formula & system & functional & isotropic ¹⁴N hyperfine coupling a [MHz] & axial ¹⁴N hyperfine coupling b (A∥ = a + 2b) [MHz] & quadrupole coupling eQVzz/h of ¹⁴N [MHz] & field-gradient asymmetry η & net spin on the atom (in its Voronoi cell) [electrons] & net s spin on the atom (in its PAW sphere) [electrons] \\
\hline
2H-AlN & oxygen on the nitrogen site next to zirconium on the aluminum site, charge +1, spin 1/2, about Cs symmetry, nucleus: N with 3 Al at 1.87 to 1.88 Å and 1 Zr at 2.21 Å, 2.21 Å from the atom with the most spin & HSE06 & -2.60 & 1.87 & 0.35 & 0.15 & 0.055 & -0.001 \\